DFT results

r²SCAN predicts that the (110) surface plane of V2Cr2GaSe8 (Imm2, #44) (d_slab = 15.1 Å) has a CBM depth below vacuum of 5.14 eV.

GGA-PBEsol predicts that a neutral missing La atom (next to 3 As and 3 Sb) in La6Sb3As2Te (C2/m, #12) (relative to the pure elements, supercell of 36 atoms) has a ΔEf of 5.18 eV.

GGA-PBEsol predicts that the (110) surface plane of TaPd2Cu (P4/mmm, #123) (d_slab = 10.0 Å) has a surface formation energy of 2.19 J/m2.

GGA-PBEsol gives Fe2Pd6CuAg (Cm, #8) a V/N of 13.9 Å³ per atom.

PBEsol+DMFT gives a neutral missing Ni atom in SrNi2Al9 (P6/mmm, #191) (24 atoms per supercell) a largest paramagnetic-state d-shell local moment at long times of 0.031 Bohr magnetons and a max. d-shell μ_inst of 0.962 Bohr magnetons.

EAM (force field) gives Fe2Co2PtNi (P-3m1, #164) an incompressibility of 215 GPa.

DD-r2SCANH predicts that KLaSiSe4 (P2_1, #4) has a theoretical largest Eg near the Fermi energy of 3.789 eV and a theoretical occupied-unoccupied gap of 3.789 eV.

SevenNet-l3i5 (machine-learned potential) gives Pt substituting for Pd in L12 Pd3Sn (Pm-3m) (1 in 24) a substitutional energy of 0.06 eV.

GGA-PBEsol gives the (11-20) surface plane of LaYBi2 (R-3m, #166) (d_slab = 4.5 Å) a VBM depth below vacuum of 4.02 eV.

LDA gives Al3B2P5 (R3m, #160) a theoretical largest Eg near the Fermi energy of 0.796 eV and a theoretical occupied-unoccupied gap of 0.796 eV.

HISS predicts that Li3SbNi2O6 (C2/m, #12) has a net magnetic moment μ of 0.33 μB per atom.

r²SCAN gives a neutral missing Ti atom in TiNb2As (P1, #1) (32 atoms per supercell) an avg. 1NN radial relaxation around the defect (+ outward, − inward) of -0.025 Å and a largest displacement magnitude among host-lattice atoms of 0.156 Å.

HSE06 gives a neutral native O interstitial in SrRuIrO6 (P312, #149) (27 atoms per supercell) (remark: doubtful) a theoretical largest Eg near the Fermi energy of 1.515 eV, a theoretical occupied-unoccupied gap of 1.515 eV, a cell spin magnetic moment of 3 Bohr magnetons and a maximum atom-resolved spin moment of 1.991 Bohr magnetons.

RS-DDH predicts that TlAu3O6 (C2/m, #12) has a theoretical largest Eg near the Fermi energy of 2.321 eV and a theoretical occupied-unoccupied gap of 2.321 eV.

r2SCAN+D3(BJ) predicts that Sr2RhGa (R3m, #160) (remark: doubtful) has a mean Fermi velocity ⟨vF⟩ of 4.055 10⁵ m/s.

r²SCAN predicts that MoPtPdNi (P4mm, #99) has a DOS within ~0.4 eV of EF of 0.840 states/eV per atom.